Calculated properties

the reaction RuCp2(g) + 10 (CH3)2NNH2(g) → Ru(s) + 10 CH3NCH2(g) + 10 HCN(g) + 15 H2(g)
functional: rev-vdW-DF2
remark: this method missed its lab check, putting depositions too far uphill
electronic reaction energy: 17.29 eV
reaction free energy with each gas at 1 bar (200 °C): -4.15 eV
reaction free energy with each gas at 1 bar (300 °C): -7.69 eV
reaction free energy with each gas at 1 bar (400 °C): -11.27 eV